Calculated properties

- IrMo (No. 164): GGA-PBEsol in-plane ρ_0 × λ (⊥ c) 5.958 10⁻¹⁶ Ω m², c-axis resistivity scaling figure of merit (ρ_0λ) 10.96 10⁻¹⁶ Ω m²